formula	space group	functional	formation energy from the elements [eV atom⁻¹]
monoclinic La4Ag2Au5	P2/m	r2SCAN meta-GGA	-0.69
tetragonal CrGePO	P4/nmm	r2SCAN meta-GGA	-0.68
KCuHfSeS2	Cmcm	r2SCAN meta-GGA	-1.41
monoclinic SbSe2	Cm	r2SCAN+rVV10	-0.16
TlAgAu2F8	I-4	r2SCAN meta-GGA	-1.39
tetragonal La2Rh4CuP3	P-4m2	r2SCAN meta-GGA	-1.08
monoclinic C8H7CuF3N4O4S	Cc	r2SCAN+rVV10	-0.52
monoclinic MnZrF6	C2/m	r2SCAN+U+rVV10	-3.56
tetragonal Mn3Co	P4/mmm	r2SCAN meta-GGA	-0.17
trigonal NiAlIrO6	P-31c	r2SCAN+U	-1.50
orthorhombic Y3Ga	Immm	r2SCAN meta-GGA	-0.33
monoclinic Sr6ZnIr2O12	C2/m	r2SCAN meta-GGA	-2.27